{"formula": "intermetallic La6Co2Ni", "sg": "P-31m", "xc": "PBEsol", "bulk modulus [GPa]": 23}
{"formula": "intermetallic MgPd2Zn", "sg": "P4/mmm", "case": "P4/mmm-ordered, unlike-pair fraction 33%", "xc": "r²SCAN+SOC", "energy relative to the Fm-3m order [meV/atom]": 3.711}